Calculated properties

We ran PBEsol+D3(BJ) on a two-dimensional (2D) nanosheet of Sb2Te3 (diantimony tritelluride) [#166] (1 monolayer) and found that its CBM depth below vacuum is 4.0 eV.
When the (101) facet of BaSrCl4 [#123] (film 8.2 angstroms in thickness) is calculated with GGA-PBE, the CBM depth below vacuum is 1.8 eV.
When the (11-20) facet of CdHgSeTe [#160] (film 8.9 angstroms in thickness) is calculated with RPBE, the CBM depth below vacuum is 4.0 eV.
When a two-dimensional (2D) nanosheet of WSeTe [#164] (2 monolayers) is calculated with HSE06@PBE, the CBM depth below vacuum is 3.8 eV.
When the (001) facet of B20 iron monosilicide (film 4.4 angstroms in thickness) is calculated with GGA-PBE (remark: doubtful), the CBM depth below vacuum is 4.6 eV.
We ran r²SCAN on a thin (11-20)-oriented layer of GeTe (germanium(II) telluride) (t ≈ 13 Å, outermost Ge atoms replaced with Cd) and found that its CBM depth below vacuum is 4.2 eV.
When neutral V_Sn in a sheet of SnSe2 (stannic selenide) (36 atoms per supercell) is calculated with HSE, the CBM depth below vacuum is 5.9 eV.
When the (010) facet of InGa3P4 [#8] (film 9.8 angstroms in thickness) is calculated with GGA-PBEsol, the CBM depth below vacuum is 4.4 eV.
When a (010) film of KO3Cl (about 11 Å thick) is calculated with HSE, the CBM depth below vacuum is 0.9 eV.
When the (001) facet of tetragonal γ-lithium aluminium oxide (film 6.3 angstroms in thickness) is calculated with GGA-PBE, the CBM depth below vacuum is 2.5 eV.
We ran GGA-PBEsol on the (010) facet of Cu3AlIn2O6 [#12] (film 4.7 angstroms in thickness) and found that its CBM depth below vacuum is 4.0 eV.
When the (001) facet of rutile manganese(IV) oxide (film 5.7 angstroms in thickness) is calculated with GGA-PBEsol (remark: not the ground state), the CBM depth below vacuum is 5.6 eV. In experiments on MnO2 (β, P42/mnm), the electron affinity is 5.29 eV (pyrolytic, high vacuum after heat treatment).